Within r2SCAN+rVV10 with HSE06 band edges, a Te-on-S antisite (Te_S) in ordered MgTe0.75S0.25 in No. 31 (in the growth that favours it most) is found to have a formation energy with the Fermi level at midgap of -0.05 eV.

Within r2SCAN with HSE06 band edges, an O interstitial (O_i) in BaGe2O5 in No. 64 (in the growth that favours it most) (remark: further charges may be stable) is found to have a formation energy with the Fermi level at midgap of 3.38 eV.

Within r2SCAN+rVV10 with HSE06 band edges, Li at the Cd position (Li_Cd) in ordered Hg0.25Cd0.75Te in No. 215 (in the growth that favours it most) is found to have a formation energy with the Fermi level at midgap of 0.28 eV.

Within r2SCAN with HSE06 band edges, Zr at the Tb position (Zr_Tb) in Tb3WO6(BO3) in No. 173 (in the growth that favours it most) (remark: further charges may be stable) is found to have a formation energy with the Fermi level at midgap of -0.61 eV.